We ran PBEsol on the cadmium yttrium gallium oxide CdY2GaO (space group P4/mmm) and found that its E_form is -1.20 eV/atom.

When Ac2SeH4 (space group R-3m) is calculated with PBEsol (remark: without LO-TO splitting), the top zone-centre optical mode is 1081 cm-1.

We ran LDA on BaZnInGa2 intermetallic (space group Imm2) and found that its cell volume per atom is 22.3 Å³/atom.

As measured, unstrained Gd2O3 (Ia-3) has a refractive index of 1.96 (single crystal, median index). We ran HSE06+BSE on hexagonal Gd2O3 (under +5.4% shear between [11-20] and [1-100]) (remark: doubtful) and found that its binding energy of the lowest zero-momentum exciton is 0.620 eV and its BSE refractive index at 589 nm is 2.106.

When Ga2B4N5P (space group P3m1) is calculated with rVV10 (remark: doubtful), the average DOS within approximately ±0.4 eV of the Fermi level is 0.223 states/eV per atom.

When the lead cadmium sulfide Pb2CdS3 (space group Amm2) is calculated with PBEsol (remark: doubtful), the effective mass of electrons is 0.51 m_e.

We ran r2SCAN on Mg5NiIn intermetallic (space group P4/mmm) (under biaxial strain of +0.75% in the (001) plane) and found that its cell parameter a is 4.506 Å, its c-axis length is 7.034 Å, its density ρ is 3.430 g/cm^3, its average nearest-neighbour interatomic distance is 2.781 Å, its minimum distance from In to its nearest neighbors is 3.081 Å and its d_max from In to its first coordination shell is 3.186 Å.

We ran PET-OMAD-S+D3(BJ) (machine-learned potential) on Au2AlBSe4 (space group I-4) and found that its cell volume per atom is 20.5 Å³/atom.